DFT results

HgLu2S4(010) [P2/c] / r2SCAN+rVV10 / ionization potential (IP) 6.43 eV
PbSO3 [P21/m], (110) surface / r2SCAN+rVV10 / ionization potential (IP) 6.12 eV
KBePS4 [I-4], (100) surface / r2SCAN+rVV10 / ionization potential (IP) 6.08 eV
BO3Y(10-14) [R-3c] / r2SCAN / ionization potential (IP) 6.19 eV
BCsN2Rb2(101) [I4/mmm] / r2SCAN+rVV10 / ionization potential (IP) 0.95 eV
BaIn2Se6Si(100) [I422] / r2SCAN+rVV10 / ionization potential (IP) 5.62 eV
ILi3Te(0001) [P-3m1] / r2SCAN+rVV10 / ionization potential (IP) 4.30 eV
F3OTa(001) [Immm] / r2SCAN+rVV10 / ionization potential (IP) 10.01 eV